Calculated properties

formula	space group	method	result
EuIr4In2Ge4	I-42m, no. 121	DFT (r2SCAN)	centroid of the phonon DOS 148 1/cm; Debye temperature ΘD based on the mean phonon frequency ⟨ω⟩ 284 K; maximum phonon gap 76 1/cm; phonon zero-point energy EZP 27.6 meV atom⁻¹; constant-volume specific heat capacity at 298 K 0.181 J/g·K
MgMnO2	R-3m, no. 166	r²SCAN+U	Mg-projected mean phonon frequency 328 1/cm; Mn-projected mean phonon frequency 195 1/cm; O-projected mean phonon frequency 397 1/cm
Ag2Cr2SnS6	C2/m	DFT (r2SCAN)	Ag-projected mean phonon frequency 80 1/cm; Cr-projected mean phonon frequency 236 1/cm; Sn-projected mean phonon frequency 139 1/cm; S-projected mean phonon frequency 269 1/cm
BaP15	P-1, no. 2	r²SCAN+rVV10	Ba-projected mean phonon frequency 79 1/cm; P-projected mean phonon frequency 277 1/cm